Crystal  System  Functional  Remark  Result
Si vacancy decorated with 3 H near the a-SiO2/a-InGaZnO4 heterointerface  1.8 Å into the amorphous SiO2 from interface 1  HISS  one site in one model; a metastable level in HSE06; includes a wider rearrangement of the stack; an unsure charge correction; the same calculation in HSE06 missed its lab check  transition level above valence band of amorphous InGaZnO4 (0/-1) 2.00 eV
V_O with added N near the a-Al2O3/a-InGaZnO4 interface  6.6 Å into the amorphous InGaZnO4 from interface 2  r2SCAN meta-GGA  one site in one model; one charge is only metastable; the glass itself may hold the carrier; the defect moves or rebonds away from this site; includes a wider rearrangement of the stack; an unsure charge correction; the same calculation in HSE06 missed its lab check  transition level above valence band of amorphous InGaZnO4 (+4/+3) 1.77 eV